First-principles data

DFT (PBEsol) gives CsAlH2 (Cmcm) an effective mass of electrons of 0.29 m0.

DFT (r2SCAN) gives CaSr3N2H2 (R-3m, no. 166) an effective mass of electrons of 0.60 m0.

r2SCAN+D3(BJ) predicts that a sheet of Hf2ZrSnS8 (C2/m) (1 layer) has an effective mass of electrons of 0.39 m0.

r2SCAN+D3(BJ) predicts that CsK2AsO4 (I-42m) has an effective mass of electrons of 0.44 m0.